At the transition-state theory with Eckart tunneling on PW6B95-D3(BJ)//ωB97X-D3(BJ) level, the gas-phase reaction Ir(acac)(COD) + SiH2Cl2 → IrH(SiHCl2)(acac)(COD) (acac: acetylacetonate, cod: 1,5-cyclooctadiene) (remark: the same calculation in ωB97M-V missed its lab check on rates; overstated, as the saddle lies below the reactants; may be far slower at low pressure) shows a log10 of the high-pressure-limit rate constant (cm³ molecule⁻¹ s⁻¹) at 100 °C of -16.2, a log10 of the high-pressure-limit rate constant (cm³ molecule⁻¹ s⁻¹) at 200 °C of -16.2, a log10 of the high-pressure-limit rate constant (cm³ molecule⁻¹ s⁻¹) at 300 °C of -16.1 and a log10 of the high-pressure-limit rate constant (cm³ molecule⁻¹ s⁻¹) at 400 °C of -16.0.

At the transition-state theory with Eckart tunneling on PBE0-D3(BJ)//ωB97X-D3(BJ) level, the gas-phase reaction CoCp2 + Si(NH2)4 → Co(NH2)Cp + Si(NH2)3(cyclo[CHCHCHCHCH]) (second reactant: a molecular model of an amino group; surface modeled: silicon nitride) (remark: not checked against measurements; another of the model's groups binds in the highest saddle, which may lie too low; needs a change of spin, so may be far slower; a path in another spin may be far faster) shows a log₁₀ of the high-pressure limiting rate coefficient in cm³ molecule⁻¹ s⁻¹ for the quartet channel at 100 °C of -30.3, a log₁₀ of the high-pressure limiting rate coefficient in cm³ molecule⁻¹ s⁻¹ for the quartet channel at 200 °C of -27.1, a log₁₀ of the high-pressure limiting rate coefficient in cm³ molecule⁻¹ s⁻¹ for the quartet channel at 300 °C of -25.0 and a log₁₀ of the high-pressure limiting rate coefficient in cm³ molecule⁻¹ s⁻¹ for the quartet channel at 400 °C of -23.5.

According to transition-state theory with Eckart tunneling on PBE0-D3(BJ)//ωB97X-D3(BJ), the gas-phase protolysis Co(EtCp)2 + HCOOH → Co(EtCp)(HCOO) + EtCpH (EtCpH: 1-ethylcyclopentadiene) (remark: the same calculation in ωB97M-V missed its lab check on rates; needs a change of spin, so may be far slower; another path, which needs no crossing of spins, may set the rate) has a log₁₀ of the high-pressure limiting rate coefficient in cm³ molecule⁻¹ s⁻¹ for the quartet channel at 100 °C of -18.2, a log₁₀ of the high-pressure limiting rate coefficient in cm³ molecule⁻¹ s⁻¹ for the quartet channel at 200 °C of -17.4, a log₁₀ of the high-pressure limiting rate coefficient in cm³ molecule⁻¹ s⁻¹ for the quartet channel at 300 °C of -16.8 and a log₁₀ of the high-pressure limiting rate coefficient in cm³ molecule⁻¹ s⁻¹ for the quartet channel at 400 °C of -16.4.

At the transition-state theory with Eckart tunneling on r2SCAN-D4//ωB97X-D3(BJ) level, the gas-phase ligand exchange Ta((CH3)3CN)(N(CH3)2)3 + SiH2I2 → Ta((CH3)3CN)(N(CH3)2)2I + SiH2IN(CH3)2 (remark: not checked against measurements; a far lower saddle may exist; overstated, as the saddle lies below the reactants) shows a log10 of the high-pressure-limit rate constant (cm³ molecule⁻¹ s⁻¹) at 100 °C of -16.1, a log10 of the high-pressure-limit rate constant (cm³ molecule⁻¹ s⁻¹) at 200 °C of -16.3, a log10 of the high-pressure-limit rate constant (cm³ molecule⁻¹ s⁻¹) at 300 °C of -16.4 and a log10 of the high-pressure-limit rate constant (cm³ molecule⁻¹ s⁻¹) at 400 °C of -16.5.